Within HSE06 hybrid DFT, a defect pair of the H interstitial and the F interstitial in monoclinic HfO2 (charge +1, spin 1/2, about C1 symmetry, nucleus: Hf with 7 O at 2.05 to 2.32 Å and 1 F at 2.22 Å, 2.21 Å from the atom with the most spin) (remark: the isotropic part lacks core polarization) is found to have a ¹⁷⁷Hf A-tensor eigenvalue of smallest magnitude of -6.79 MHz, an intermediate-magnitude principal value of the ¹⁷⁷Hf hyperfine tensor of -9.32 MHz and a ¹⁷⁷Hf A-tensor eigenvalue of largest magnitude of -9.97 MHz.